DFT results

Within r2SCAN+rVV10, a surface N atom (bonded to 2 H and Si, and to Hf of the adsorbate; 0.1 Å above the adsorbate-free surface's top heavy atom) beside the adsorbed product of the step N-Hf(NEtMe)3* + NH3 → N-Hf(NH2)(NEtMe)2* + HNEtMe (earlier: Hf(NEtMe)4 binds at N-H and loses NEtMe as HNEtMe) on β-Si3N4(0001) termination carrying 6.0 NH2 + 6.0 NH per nm² (surface concentration Γ = 0.67 nm⁻²) (remark: the product may have lower forms) is found to have a min. N-H bond distance of 1.01 Å, a maximum bond distance r_max(N–H) of 1.02 Å, a d_N-Si of 1.76 Å and a N–Hf(ads) bond length of 2.57 Å.
A surface N atom (bonded to 3 H and Al; donating an H bond to Cl, donating 2 H bonds to N; 0.1 Å below the adsorbate-free surface's top heavy atom) beside reacted HCl (split into Cl (with no bond to the surface) and H (on N)) on AlN(0001) with NH3 adsorbed on a quarter of the first-layer Al atoms and NH2 on all the others (surface concentration Γ = 1.00 nm⁻²) was studied in r2SCAN+rVV10 (remark: the slab has an unscreened polarization field; other products may be lower), where its min. N-H bond distance equals 1.02 Å, its maximum bond distance r_max(N–H) equals 1.05 Å, its d_N-Al equals 1.92 Å, its shortest donated H···N hydrogen-bond length equals 1.81 Å and its hydrogen-bond distance from the donated H to the Cl acceptor equals 2.00 Å.